Q: What does MACE-MPA-0 (machine-learned potential) give for SnTiHf$_{2}$Y$_{4}$O$_{14}$ (C2/m)?
A: The volume is 12.9 Å³/atom.

Task: estimate the PBE0 result for a neutral S vacancy in ordered Cd$_{0.75}$Zn$_{0.25}$S (P$\bar{4}$2m) (32-atom simulation cell, -0.5% equibiaxial strain parallel to (001)).
Answer: calculated widest gap near the Fermi level 3.401 eV and calculated gap between filled and empty levels 3.401 eV

Q: What does PET-OMAD-S (machine-learned potential) give for the ZrSiC$_{2}$ (11$\bar{2}$0) surface (P3m1) (slab thickness = 8.3 Å)?
A: The surface energy is 1.17 J/m2.

Q: What does MACE-MPA-0 (machine-learned potential) give for an O dopant on a N site in AlGaNP (P3m1) (substituted fraction x = 1/9)?
A: The substitution energy is -1.94 eV.

Task: estimate the PBEsol result for the (100) surface of Ni3Sn (Pmmn) (8.4 Å film).
Answer: surface energy 1.68 J/m2

Task: estimate the LDA result for Ni$_{3}$CoMoSi$_{7}$ (R3m).
Answer: density of states within about 0.4 eV of the Fermi level 0.439 states/eV per atom

Q: What does SevenNet-l3i5 (machine-learned potential) give for a Sb dopant on a Se site in HgCdSSe (P3m1) (substituted fraction x = 1/9)?
A: The substitution energy is 1.46 eV.

In experiments on bulk GeTe (R3m), the optical gap is 0.5 eV.
Task: estimate the PBE result for the alpha-germanium monotelluride (11$\bar{2}$0) surface (slab thickness = 10.4 Å).
Answer: calculated band gap 0.52 eV